Calculated properties

Fe2PI (P-6m2, no. 187) was studied in revPBE, where its energy of formation equals 0.17 eV/atom.

MgCd2HgSe4 (Cm, no. 8) was studied in TPSS (remark: doubtful: it includes the strain energy of another functional's geometry), where its energy of formation equals -0.67 eV/atom.

Re4Se3Te5 (Pm) was studied in PET-OMat-S (machine-learned potential) (remark: doubtful: it includes the strain energy of another functional's geometry), where its energy of formation equals -0.07 eV/atom.

TiNbCrN3 (P-3m1, no. 164) (P-3m1 ordered phase, 33% dissimilar pairs) was studied in PBEsol, where its energy of formation equals -1.24 eV/atom.

InAuSe (Cmme, no. 67) was studied in SevenNet-0 (machine-learned potential), where its energy of formation equals -0.10 eV/atom.

Hf2TiNb4N7 (Imm2, no. 44) was studied in WC (remark: doubtful: it includes the strain energy of another functional's geometry), where its energy of formation equals -1.72 eV/atom.

Within PBE+D3(BJ), Ti2Se3S (Cm) is found to have an energy of formation of -1.19 eV/atom.

Within PBE, Lu2Co3Si5 (C2/c) is found to have an energy of formation of -0.76 eV/atom.

Within PET-MAD-S 1.6 (machine-learned potential), In2GaAlSb4 (Pmm2) is found to have an energy of formation of -0.23 eV/atom.

Li2AgBi (F-43m) was studied in r2SCAN+SOC, where its energy of formation equals -0.37 eV/atom.

Fe2Al3Si (Fd-3m, no. 227) was studied in PBE, where its energy of formation equals -0.40 eV/atom.

Within LDA, In3ScO6 (R3) (remark: doubtful: it includes the strain energy of another functional's geometry) is found to have an energy of formation of -2.34 eV/atom.